Simulation summary

Task: estimate the PBEsol on r2SCAN geometries result for Rh<sub>C</sub> in WC (space group P-6m2) (remark: not checked against measurements).
Answer: Rh impurity formation energy, referenced to bulk Rh and diamond 7.57 eV

Q: What does r2SCAN give for Cr<sub>Al</sub> in Al<sub>3</sub>Ru<sub>2</sub> (space group I4/mmm) (the lowest of the inequivalent sites) (remark: not checked against measurements)?
A: The dissolution energy of Cr with elemental bulk Cr and Al as reference states is 1.55 eV.

Q: What does optB86b-vdW on r2SCAN geometries give for Ca<sub>Ti</sub> in Ti<sub>2</sub>CN (space group I4<sub>1</sub>/amd) (an ordered alloy) (remark: not checked against measurements)?
A: The dissolution energy of Ca with elemental bulk Ca and Ti as reference states is 3.44 eV.

Task: estimate the PBEsol on rescaled r2SCAN geometries result for S bound to the Al vacancy in AlSc (space group Pm-3m) (S next to 1 Al and 4 Sc, including the vacancy's formation, S taken from S2 gas, removed Al referred to the pure element) (remark: not checked against measurements).
Answer: solution energy without ZPE correction -1.22 eV and dissolution energy with r2SCAN zero-point correction -1.19 eV

Task: estimate the RPBE on r2SCAN geometries result for Hf interstitial in a-Ni<sub>50</sub>Zr<sub>50</sub> (relaxed from the largest voids, mean over sites) (remark: not checked against measurements; a learned potential made the glass).
Answer: dissolution energy relative to bulk Hf 0.31 eV

Q: What does r2SCAN+rVV10 give for one CH4 molecule in glassy GeS<sub>2</sub> (at one cell's lowest site, centred 3.28 Å from the nearest atom of the undisturbed glass, closest contact H to S 2.98 Å) (remark: not checked against measurements; a learned potential made the glass)?
A: The energy of solution from the gas phase (negative if energetically favourable) is -0.29 eV and the ΔZPE of dissolution is 0.05 eV.

Task: estimate the optB86b-vdW on r2SCAN geometries result for La on Ni's site in NiSi2 (space group Fm-3m) (rich limits set by the pure elements or spontaneous vacancies, ignoring other compounds) (remark: not checked against measurements).
Answer: La impurity formation energy in the Ni-rich limit, referenced to bulk La 5.18 eV and La impurity formation energy in the Si-rich limit, referenced to bulk La 4.20 eV

Q: What does RPBE on r2SCAN geometries give for Re on Ta's site in TaB2 (space group P6/mmm) (remark: not checked against measurements)?
A: The dissolution energy of Re with elemental bulk Re and Ta as reference states is 2.51 eV.

Q: What does r2SCAN+rVV10 on r2SCAN geometries give for an extra Co atom in organosilicate glass (SiCOH) with one methyl group to three Si (charge 0, mean over cells' lowest sites) (remark: not checked against measurements; the glass is a bond-switching model)?
A: The dissolution energy relative to bulk Co is 3.54 eV and the dissolution energy with respect to a free Co atom is -1.35 eV.

Q: What does optB86b-vdW on r2SCAN geometries give for interstitial Ge in TaN (space group P-62m) (remark: not checked against measurements; may not be converged with the cell's size; it pushes an atom of N off its site)?
A: The dissolution energy of Ge, referenced to bulk Ge is 7.36 eV.

Q: What does optB86b-vdW on r2SCAN geometries give for In<sub>Si</sub> in IrSi (space group Pnma) (remark: not checked against measurements)?
A: The dissolution energy of In with elemental bulk In and Si as reference states is 1.90 eV.

Task: estimate the r2SCAN+rVV10 on rescaled r2SCAN geometries result for N bound to the V vacancy in VSi<sub>2</sub> (space group P6<sub>2</sub>22) (N next to 4 Si, including the vacancy's formation, N taken from N2 gas, removed V referred to the pure element) (remark: not checked against measurements).
Answer: solution energy without ZPE correction 4.25 eV and dissolution energy with r2SCAN zero-point correction 4.26 eV

Q: What does r2SCAN+rVV10 give for one H2 molecule in glassy WO<sub>3</sub> (at one cell's lowest site, centred 2.74 Å from the nearest atom of the undisturbed glass, closest contact H to O 2.68 Å) (remark: not checked against measurements; a learned potential made the glass; its cells are open ones, with large voids)?
A: The energy of solution from the gas phase (negative if energetically favourable) is -0.16 eV and the ΔZPE of dissolution is 0.07 eV.

Q: What does RPBE on r2SCAN geometries give for Bi interstitial in a-Ti<sub>42</sub>Si<sub>8</sub>N<sub>50</sub> (relaxed from the largest voids, mean over sites) (remark: not checked against measurements; a learned potential made the glass)?
A: The dissolution energy relative to bulk Bi is 1.29 eV.

Task: estimate the r2SCAN result for Pt<sub>O</sub> in IrO<sub>2</sub> (space group P4<sub>2</sub>/mnm) (remark: not checked against measurements).
Answer: defect formation energy of dissolved Pt, chemical potentials set by bulk Pt and O<sub>2</sub> 6.81 eV

Q: What does r2SCAN+rVV10 on rescaled r2SCAN geometries give for F<sub>i</sub> in TaTiN<sub>2</sub> (space group I4<sub>1</sub>/amd) (most stable site, F taken from HF with release of H2) (remark: not checked against measurements; the real crystal is probably full of vacancies, unlike this ideal one)?
A: The solution energy without ZPE correction is 3.96 eV and the dissolution energy with r2SCAN zero-point correction is 3.92 eV.

Q: What does r2SCAN give for Fe on N's site in WN (space group Pm-3m) (remark: not checked against measurements)?
A: The defect formation energy of dissolved Fe, chemical potentials set by bulk Fe and N<sub>2</sub> is 2.53 eV.

Q: What does PBEsol on rescaled r2SCAN geometries give for C trapped at a vacancy in Zr (space group P63/mmc) (C next to 6 Zr, including the vacancy's formation, C taken from CH4 with release of H2) (remark: not checked against measurements; a site further from the vacancy may bind it more)?
A: The solution energy without ZPE correction is 1.84 eV and the dissolution energy with r2SCAN zero-point correction is 1.28 eV.

Task: estimate the DD-PBE0 on r2SCAN geometries result for interstitial Ti in a-SiCN:H with 39 at.% H (charge +1, Fermi level at mid-gap, mean over cells' lowest sites) (remark: not checked against measurements; the glass is a bond-switching model).
Answer: dissolution energy with respect to a free Ti atom -3.81 eV

Task: estimate the optB86b-vdW on r2SCAN geometries result for Be on N's site in Nb2N (space group P-31m) (the lowest of the inequivalent sites) (remark: not checked against measurements).
Answer: defect formation energy of dissolved Be, chemical potentials set by bulk Be and N<sub>2</sub> 4.17 eV

Q: What does r2SCAN give for Ir on Ni's site in NiAl (space group Pm-3m) (rich limits set by the pure elements or spontaneous vacancies, ignoring other compounds) (remark: not checked against measurements)?
A: The Ir impurity formation energy in the Ni-rich limit, referenced to bulk Ir is -0.52 eV and the Ir impurity formation energy in the Al-rich limit, referenced to bulk Ir is -1.58 eV.

Q: What does RPBE on r2SCAN geometries give for Fe<sub>Ru</sub> in TiRu (space group Pm-3m) (remark: not checked against measurements)?
A: The dissolution energy of Fe with elemental bulk Fe and Ru as reference states is 0.82 eV.

Q: What does HSE06 on r2SCAN geometries give for an added Zr atom in a-SiN:H (H content 20 at.%) (charge +3, Fermi level at mid-gap, mean over cells' lowest sites) (remark: not checked against measurements; the glass is a bond-switching model)?
A: The dissolution energy with respect to a free Zr atom is -3.86 eV.

Task: estimate the r2SCAN result for Li on Mo's site in MoN (space group Pnma) (remark: not checked against measurements; the perfect host can distort, which makes this less sure).
Answer: dissolution energy of Li with elemental bulk Li and Mo as reference states -0.79 eV

Q: What does r2SCAN+rVV10 on rescaled r2SCAN geometries give for S trapped at a vacancy of Rh in RhSi (space group Pnma) (S next to 4 Si and 1 Rh, including the vacancy's formation, S taken from S2 gas, removed Rh referred to the pure element) (remark: not checked against measurements)?
A: The solution energy without ZPE correction is 2.47 eV and the dissolution energy with r2SCAN zero-point correction is 2.51 eV.

Q: What does RPBE on r2SCAN geometries give for a vanadium atom occupying an aluminum lattice site in AlTi<sub>2</sub>C (space group P6<sub>3</sub>/mmc) (remark: not checked against measurements)?
A: The dissolution energy of V with elemental bulk V and Al as reference states is 1.90 eV.

Task: estimate the RPBE on r2SCAN geometries result for Zr<sub>Hf</sub> in HfC (space group Fm-3m) (remark: not checked against measurements).
Answer: dissolution energy of Zr with elemental bulk Zr and Hf as reference states 0.12 eV

Task: estimate the optB86b-vdW on r2SCAN geometries result for Zn on Si's site in Ni3Si (space group Pm-3m) (remark: not checked against measurements).
Answer: dissolution energy of Zn with elemental bulk Zn and Si as reference states 1.29 eV

Q: What does RPBE on r2SCAN geometries give for Ge<sub>Ti</sub> in TiSi (space group Pnma) (remark: not checked against measurements)?
A: The dissolution energy of Ge with elemental bulk Ge and Ti as reference states is 3.95 eV.

Q: What does optB86b-vdW on r2SCAN geometries give for Ni<sub>Al</sub> in Al<sub>3</sub>Nb (space group I4/mmm) (the lowest of the inequivalent sites) (remark: not checked against measurements)?
A: The dissolution energy of Ni with elemental bulk Ni and Al as reference states is 0.36 eV.

Q: What does r2SCAN give for Be interstitial in a-Ru<sub>37</sub>Ta<sub>37</sub>N<sub>26</sub> (relaxed from the largest voids, mean over sites) (remark: not checked against measurements; a learned potential made the glass)?
A: The dissolution energy relative to bulk Be is -0.27 eV.

Q: What does r2SCAN give for Hf on Ta's site in Ta2N (space group P-31m) (remark: not checked against measurements)?
A: The dissolution energy of Hf with elemental bulk Hf and Ta as reference states is -0.69 eV.